tetragonal Zn2CuMgSe4 (space group I-42m, no. 121), (100) slab, t_film = 5.6 Å / PBEsol / density of states within about 0.2 eV of the Fermi level: 0.375 states/eV per atom
zinc-blende BiGa / PBEsol / density of states within about 0.4 eV of the Fermi level: 0.118 states/eV per atom
tetragonal NiFe2W (space group I-4m2, no. 119), (100) slab, t_film = 7.2 Å / SOGGA (remark: doubtful: it includes the strain energy of another functional's geometry) / surface energy: 3.52 J/m2
orthorhombic SnIn2CdAs2P2 (space group Fmm2, no. 42) / PBEsol / volume: 26.6 Å³/atom
Sc4SSe5 (space group C2/m), neutral Sc vacancy (next to 1 S and 5 Se), 30-atom cell / HSE06 / density of states within about 0.4 eV of the Fermi level: 0.097 states/eV per atom
monoclinic SrBaSH2 (space group C2/m, no. 12) / PBEsol / hole mass (harmonic mean over directions): 0.580 m_e / shear modulus (Hill average): 23.59 GPa / Young's modulus (Hill average): 59.24 GPa / highest zone-centre vibration of the computed cell: 839.3 cm⁻¹ / energy of mixing from Ba2SH2 and Sr2SH2 in the P-3m1 structure: 10.79 meV/atom / Poisson's ratio (Hill average): 0.256
Hf6PtP2 (space group P-62m) / r2SCAN / volume: 18.6 Å³/atom
monoclinic Al4ZnNi2Ti (space group C2/m, no. 12), W incorporated on the Ti sublattice, 1/4 substitution / PBEsol / lattice constant a: 5.515 Å / lattice constant b: 5.514 Å / lattice constant c: 7.538 Å / mean distance from the doped site to its 12 nearest neighbours: 2.769 Å / change in volume per atom: -0.829 %
CdSe (space group Fm-3m), Fe substituting for Cd, 1 in 16 / OFR2 / density of states within about 0.4 eV of the Fermi level: 0.206 states/eV per atom / spin polarisation near the Fermi level: -59.55 % / net spin moment of the cell: 4.714 μB / largest spin moment on one atom: 3.561 μB
monoclinic Ir4Ta3ZrSi4 (space group Pm, no. 6), Mo incorporated on the Ta sublattice (next to 6 Ir, 5 Si and 4 Ta), 1/6 substitution / r2SCAN / lattice constant a: 6.422 Å / lattice constant b: 3.820 Å / lattice constant c: 7.293 Å / mean distance from the doped site to its 15 nearest neighbours: 2.943 Å / change in volume per atom: -0.472 %
tetragonal InCuMg2S4 (space group I-42m, no. 121), (100) slab, t_film = 5.6 Å / r²SCAN+D4 / ionization potential: 4.92 eV
tetragonal BiZrHf (space group I4mm, no. 107), neutral vacant Bi site, 27-site supercell / r2SCAN / mean outward shift of the defect site's first shell of neighbours: -0.035 Å / largest shift of a host atom: 0.152 Å
hexagonal MoAs (space group P-6m2, no. 187), (11-20) slab, t_film = 8.3 Å / HSE06 / density of states within about 0.2 eV of the Fermi level: 0.654 states/eV per atom
tetragonal Ga3ZnPt4La2 (space group P-4m2, no. 115), neutral Pt on the La site, 30-atom simulation cell, with respect to the elemental phases / HSE06 (remark: doubtful: it includes the strain energy of another functional's geometry) / formation energy: 3.16 eV
trigonal PbSrK2Ge2O7 (space group P3, no. 143) / PBEsol / highest zone-centre vibration of the computed cell: 823.7 cm⁻¹
monoclinic Cr2Ca2O5 (space group Cm, no. 8) / HSE06 (remark: not the ground state) / computed widest gap near the Fermi level: 2.000 eV / computed gap between filled and empty levels: 2.000 eV / largest spin moment on one atom: 2.548 μB
Heusler LiNi2Ge (space group Fm-3m), Pt substituting for Ni, 1 in 16 / r2SCAN / substitution energy: -0.43 eV
monoclinic Gd2SCl4 (space group C2/c, no. 15), neutral vacant Cl site (next to 2 Gd), 28-site supercell / HSE06 / computed widest gap near the Fermi level: 3.665 eV / computed gap between filled and empty levels: 0.502 eV / net spin moment of the cell: 57 μB / largest spin moment on one atom: 7.143 μB
hexagonal Sn2Al3RhLa3 (space group P-62m, no. 189) / r2SCAN / formation energy: -0.78 eV/atom
tetragonal K2SBrCl5 (space group I4mm, no. 107) / MS0 / volume: 27.1 Å³/atom
trigonal OsCrKO6 (space group P312, no. 149), (11-20) slab, t_film = 5.1 Å / PBEsol (remark: not the ground state) / electron affinity: 4.68 eV
TiHfTaSe6 (space group Cm), sheet, 1 layer / LDA (remark: doubtful: it includes the strain energy of another functional's geometry) / formation energy: -1.01 eV/atom
tetragonal CoRhTa4 (space group P4/mcc, no. 124), Al incorporated on the Co sublattice, 1/4 substitution / PET-OMat-S (machine-learned potential) / substitution energy: 0.77 eV
Co12Ni3Pd (space group P-6m2) / HSE06 (remark: doubtful: it includes the strain energy of another functional's geometry) / formation energy: -0.04 eV/atom